Computed values

Crystal	Space group	Case	Theory	Remark	Substitution energy [eV]
SiC	Imm2	Ga_Si, under -3% of biaxial strain in the (110) plane, 1 in 16	PET-OMat-S+D3(BJ) (machine-learned potential)	-	2.67
Pt4S2Se3Te3	P3m1	As_Te (site 2 of 3), 1 in 9	PET-OMat-S (machine-learned potential)	doubtful: it includes the strain energy of another functional's geometry	-0.07
MgB2TiO6	R-3	Zr_Ti, 1 in 4	MACE-MPA-0 (machine-learned potential)	-	-0.88
SnSi5C6	Pm	P substituting for Si (site 1 of 5), 1 in 10	PBEsol	-	1.58
KLaTi2O6	Pmm2	H substituting for O (site 4 of 4), 1 in 24	PBE	doubtful: it includes the strain energy of another functional's geometry	3.59
YSc2AlN4	Pmmm	O_N (next to 2 Al and 4 Sc), 1 in 16	SevenNet-0 (machine-learned potential)	-	-3.03
cubic SrTiO3	-	Ta_Ti, 1 in 8	PET-OMat-S (machine-learned potential)	-	0.20
bcc Fe	Im-3m	Ni_Fe, 1 in 32	PBEsol	-	0.34
ordered Hf0.75Zr0.25O2	Amm2	Y_Hf (site 1 of 2), 1 in 6	r2SCAN	doubtful	2.29
SnSSe	P2/m	Te_Se, 1 in 8	r2SCAN+rVV10	doubtful: it includes the strain energy of another functional's geometry	0.62
Hg2Zn3S2Se3	Cm	Al_Hg (next to 3 S and 1 Se), 1 in 6	WC	doubtful: it includes the strain energy of another functional's geometry	-0.94
bcc Ta	-	Mo_Ta, 1 in 32	PET-OMAD-S (machine-learned potential)	-	-0.39
WMo3S2Te6	P-6m2	Cl_S, 1 in 6	rev-vdW-DF2	-	0.68
Zr5Al2C3	R-3m	B_C (site 1 of 2), 1 in 9	LDA	doubtful: it includes the strain energy of another functional's geometry	1.29
CsOs2O6	I41/amd	C_O, 1 in 24	SevenNet-l3i5 (machine-learned potential)	-	3.62
K6Si2O7	P21/c	N_O (site 3 of 4), 1 in 14	r2SCAN+D3(BJ)	doubtful: it includes the strain energy of another functional's geometry	5.29
ordered Si0.625Ge0.375	P-43m	Sb_Si (next to 4 Si), 1 in 40	PET-OMat-S (machine-learned potential)	-	0.74
Ta4C3	R3m	Cl_C (site 1 of 3), 1 in 12	PBE	-	4.42
θ-Al2O3	C2/m	N substituting for O (site 2 of 3), 1 in 18	MACE-MPA-0 (machine-learned potential)	-	5.18
Cd3MnTe4	Pmm2	Sb substituting for Te (next to 3 Cd and 1 Mn), 1 in 16	r2SCAN	-	1.72
YScPt2Bi2	P-4m2	Se substituting for Bi (site 2 of 2), 1 in 8	rVV10	doubtful: it includes the strain energy of another functional's geometry	0.13
1T-HfS2	P-3m1	Cl_S, 1 in 18	rev-vdW-DF2	-	-0.16
B1 PbTe	-	Sb_Pb, 1 in 16	PBEsol	doubtful	0.96
ordered MoS0.75Se1.25	P3m1	Sc_Mo (site 2 of 4), 1 in 12	r2SCAN+D3(BJ)	-	-0.29
fluorite-type CoSi2	Fm-3m	Cu substituting for Co, 1 in 8	r2SCAN	-	1.19
ordered Ta0.5Nb0.5Al3	C2/m	Hg_Al (next to 8 Al, 2 Nb and 2 Ta), 1 in 36	SevenNet-0 (machine-learned potential)	-	1.36
Hf2TiCN2	P3m1	S substituting for C, 1 in 4	PET-OMat-S (machine-learned potential)	-	0.48
Mg2SnSiO6	R3	B_Si, 1 in 4	r2SCAN+D3(BJ)	-	4.60
Ge3Si3N8	P-6	O substituting for N (next to 3 Ge), 1 in 16	LDA	doubtful: it includes the strain energy of another functional's geometry	-0.15
Bi3Sb3Se4Te5	P1	P_Se (next to 3 Bi), 1 in 8	PBE+D3(BJ)	doubtful	1.30
cubic perovskite BaZrO3	-	Sr_Ba, 1 in 8	RPBE	doubtful: it includes the strain energy of another functional's geometry	0.17
KAuCl4	P21/c	Pt_Au (site 2 of 2), 1 in 4	PBE	-	0.28